DFT results

DFT (PBE) gives a neutral Al-on-Zr antisite in D022 ZrAl3 (space group I4/mmm) (36-atom cell) an average outward displacement of the defect's nearest neighbors of 0.002 angstrom and a maximum host-atom displacement of 0.036 angstrom. DFT (PBE) gives a neutral scandium vacancy defect (Vac$_{Sc}$) in ScCuOTe (space group Pmm2) (32-atom supercell) an average outward displacement of the defect's nearest neighbors of 0.215 angstrom and a maximum host-atom displacement of 1.151 angstrom. DFT (PBEsol) gives a neutral tin vacancy defect (Vac$_{Sn}$) in tetragonal rutile tin dioxide (24-atom supercell) an average outward displacement of the defect's nearest neighbors of 0.085 angstrom and a maximum host-atom displacement of 0.099 angstrom. DFT (PBEsol) gives a neutral niobium vacancy defect (Vac$_{Nb}$) (next to 1 C and 5 N) in Nb$_{5}$CN$_{4}$ (space group I4/m) (30-atom supercell) an average outward displacement of the defect's nearest neighbors of -0.012 angstrom and a maximum host-atom displacement of 0.158 angstrom. DFT (PBEsol) gives a neutral aluminum antisite on the indium site (Al$_{In}$) in In$_{2}$GaAlO$_{6}$ (space group P$\bar{6}$m2) (40-atom supercell) an average outward displacement of the defect's nearest neighbors of -0.182 angstrom and a maximum host-atom displacement of 0.187 angstrom. r2SCAN+D3(BJ) predicts that a neutral tantalum vacancy defect (Vac$_{Ta}$) in TaMoS$_{3}$Se (space group P3m1) (24-atom supercell) has an average outward displacement of the defect's nearest neighbors of 0.051 angstrom and a maximum host-atom displacement of 0.513 angstrom. DFT (PBEsol) gives a neutral antimony vacancy defect (Vac$_{Sb}$) in Al$_{3}$SbAs$_{2}$ (space group P3m1) (24-atom supercell) an average outward displacement of the defect's nearest neighbors of -0.246 angstrom and a maximum host-atom displacement of 0.450 angstrom. DFT (r2SCAN) gives a neutral titanium vacancy defect (Vac$_{Ti}$) in titanium nitride (32-atom supercell) an average outward displacement of the defect's nearest neighbors of 0.048 angstrom and a maximum host-atom displacement of 0.067 angstrom.